First-principles data

At the PBEsol level, CoAgTe4 in P2/m (pressure: 1 GPa) shows a DOS near E_F (about ±0.2 eV) of 0.543 states/eV per atom.